First-principles data

According to DFT-r2SCAN, Sr$_3$Ga$_3$Ge$_2$NbO$_{14}$ (No. 150) has a shear modulus of 47 GPa and a Young's modulus of 121 GPa.
According to DFT-r2SCAN, MgTi3Co4 (R-3m) has a shear modulus of 91 GPa and a Young's modulus of 226 GPa.
At the DFT-r2SCAN level, B1 Pr1 Ru2 (Pnma, no. 62) shows a shear modulus of 72 GPa and a Young's modulus of 187 GPa.
According to DFT-r2SCAN, AgIn$_2$AsSe$_2$ (No. 119) has a shear modulus of 17 GPa and a Young's modulus of 47 GPa.
According to DFT-r2SCAN, LiMoN$_2$ (No. 160) has a shear modulus of 81 GPa and a Young's modulus of 209 GPa.
At the DFT-r2SCAN level, HfZr2N (Cmc21) shows a shear modulus of 78 GPa and a Young's modulus of 198 GPa.
According to DFT-r2SCAN, Hf$_3$BTe$_3$ (No. 11) has a shear modulus of 42 GPa and a Young's modulus of 101 GPa.
According to DFT-r2SCAN, Zr$_{15}$WSi$_{16}$ (No. 8) has a shear modulus of 100 GPa and a Young's modulus of 246 GPa.
According to DFT-r2SCAN, Sn$_{11}$OsO$_{24}$ (No. 47) has a shear modulus of 100 GPa and a Young's modulus of 258 GPa.
According to r2SCAN+rVV10, NbRhTe$_5$ (No. 63) has a shear modulus of 19 GPa and a Young's modulus of 49 GPa.
According to DFT-r2SCAN, KAu$_3$Sn$_3$ (No. 59) has a shear modulus of 21 GPa and a Young's modulus of 56 GPa.
At the DFT-r2SCAN level, NaGdO2 (R-3m) shows a shear modulus of 52 GPa and a Young's modulus of 130 GPa.
At the DFT-r2SCAN level, PbIr$_2$O$_6$ (No. 162) shows a shear modulus of 44 GPa and a Young's modulus of 114 GPa.
According to DFT-r2SCAN, Ba$_3$O$_2$Br (No. 164) has a shear modulus of 26 GPa and a Young's modulus of 67 GPa.
At the DFT-r2SCAN level, Sc$_6$Pt$_5$Ag (No. 71) shows a shear modulus of 35 GPa and a Young's modulus of 98 GPa.
According to DFT-r2SCAN, TiCrAs (No. 189) has a shear modulus of 74 GPa and a Young's modulus of 183 GPa.
At the DFT-r2SCAN level, full-Heusler Fe$_2$NbGa shows a shear modulus of 89 GPa and a Young's modulus of 223 GPa.
According to DFT-r2SCAN, TbNi2Al (P63/mmc) has a shear modulus of 46 GPa and a Young's modulus of 120 GPa.
At the r2SCAN+rVV10 level, Ag$_2$CdSn$_3$Se$_8$ (No. 166) shows a shear modulus of 16.9 GPa and a Young's modulus of 46.4 GPa.
At the r2SCAN+rVV10 level, Ag$_8$In$_7$ZrTe$_8$Se$_8$ (No. 5) shows a shear modulus of 11 GPa and a Young's modulus of 32 GPa.
At the DFT-r2SCAN level, RhPt$_7$ (No. 225) shows a shear modulus of 78 GPa and a Young's modulus of 211 GPa.
At the DFT-r2SCAN level, Mn12Ge5 (R32) shows a shear modulus of 41 GPa and a Young's modulus of 103 GPa.
According to DFT-r2SCAN, Fe$_4$Ag (No. 69) has a shear modulus of 49 GPa and a Young's modulus of 132 GPa.
At the DFT-r2SCAN level, Zr5Si2Bi2 (Cmce) shows a shear modulus of 35 GPa and a Young's modulus of 94 GPa.